Computed values

Co₃Ga₂ (#123) was studied in r²SCAN, where its energy of formation equals -0.13 eV/atom. ζ-Cu₁₀Sn₃ (#176) was studied in r²SCAN, where its energy of formation equals 0.03 eV/atom. Zr₃Pd₁₂Hg (#123) was studied in r²SCAN, where its energy of formation equals -0.71 eV/atom. AcBiSe (#139) was studied in r²SCAN+rVV10, where its energy of formation equals -1.70 eV/atom. Hf6CO2 (P-31m) was studied in r²SCAN, where its energy of formation equals -1.46 eV/atom. CaCo₂B₆ (#71) was studied in r²SCAN, where its energy of formation equals -0.35 eV/atom. PdGeS (#29) was studied in r²SCAN+rVV10, where its energy of formation equals -0.51 eV/atom. LaGa₂₈Al₃O₄₈ (#1) was studied in r²SCANh, where its energy of formation equals -2.25 eV/atom. Within r²SCAN, RbAg₄Sb₂ (#166) (no spin) is found to have an energy of formation of -0.18 eV/atom. LaAu₅Zn (#62) was studied in r²SCAN, where its energy of formation equals -0.54 eV/atom. BaBi₂O₄ (#12) was studied in r²SCAN+rVV10, where its energy of formation equals -1.88 eV/atom. HoRh₄Si₂ (#62) was studied in r²SCAN, where its energy of formation equals -1.03 eV/atom. Ti4AlBi2 (I4/mcm) was studied in r²SCAN, where its energy of formation equals -0.33 eV/atom. Within r²SCAN, HoAuPb (F-43m) is found to have an energy of formation of -0.82 eV/atom. Mg₂CoTa₂O₈ (#15) was studied in r²SCAN+U, where its energy of formation equals -2.87 eV/atom. Within r²SCAN+rVV10, Zr₂Be₁₇ (#166) is found to have an energy of formation of -0.26 eV/atom. Within r²SCAN, Sc₅In₂Pb₂ (#64) is found to have an energy of formation of -0.53 eV/atom. SrCu₂Al₉ (#141) was studied in r²SCAN, where its energy of formation equals -0.16 eV/atom. SbAsTeSe2 (R3m) was studied in r²SCAN+rVV10, where its energy of formation equals -0.16 eV/atom. NdTe₃ (#63) was studied in rev-vdW-DF2, where its energy of formation equals -1.02 eV/atom. Within PBEsol, Hf₃Ti₂Ge₃ (#193) is found to have an energy of formation of -0.82 eV/atom. Within HSE06, LaMo₅O₈ (#14) is found to have an energy of formation of -2.07 eV/atom. Bi₂ZnO₅ (#61) was studied in r²SCAN, where its energy of formation equals -1.20 eV/atom. Within r²SCAN, NaInTe₂ (#72) (no spin) is found to have an energy of formation of -0.75 eV/atom.